* ordered Ga2S1.5Te1.5 (#8): rVV10 density of states within about 0.2 eV of the Fermi level 0.203 states/eV per atom
* BaTeSe2 (#99), substitutional yttrium on the barium site (Y_Ba), 1 of 8 replaced: DFT-r2SCAN lattice constant a 5.417 Å, lattice constant c 4.283 Å, mean distance from the doped site to its 8 nearest neighbours 3.172 Å, change in volume per atom -1.401 %
* YNi3Si3 (#139): DFT-r2SCAN density of states within about 0.4 eV of the Fermi level 0.351 states/eV per atom
* rhodium trifluoride (#227), substitutional bromine on the fluorine site (Br_F), 1 of 24 replaced: MS-PBEl (remark: doubtful: it includes the strain energy of another functional's geometry) substitution energy 1.71 eV
* Hf2Ni12P7 (#174), substitutional tungsten on the hafnium site (W_Hf) (18-fold site), 1 of 4 replaced: PET-MAD-S 1.6 (machine-learned potential) substitution energy 3.37 eV
* LiMgCl2Br (010) (#11), 9.4 Å thick film: PET-OMat-S+D3(BJ) (machine-learned potential) surface energy 0.41 J/m²
* BaIr4Ge6 (001) (#121), 9.0 Å thick film: DFT-HSE06 (remark: doubtful: it includes the strain energy of another functional's geometry) surface energy 1.13 J/m²
* NiCu4 (110) (#87), 7.9 Å thick film: r²SCAN+rVV10 surface energy 2.32 J/m²
* Zn7S2Te5 (#160), neutral zinc vacancy (V_Zn) (site 3 of 7), simulation box of 42 atoms: BLYP+D3 calculated gap between filled and empty levels 0.000 eV
* Sr2OsO6 (#147), substitutional sodium on the strontium site (Na_Sr), 1 of 6 replaced: DFT-PBEsol calculated widest gap near the Fermi level 0.728 eV, calculated gap between filled and empty levels 0.000 eV
* ordered ZnGa1.5Al1.5 (010) (#71), 9.9 Å thick film: SevenNet-0 (machine-learned potential) surface energy 0.42 J/m²
* Mg2Y3Sc (#123), neutral yttrium vacancy (V_Y) (next to 8 Mg and 6 Y), simulation box of 54 atoms: r²SCAN+rVV10 density of states within about 0.4 eV of the Fermi level 1.254 states/eV per atom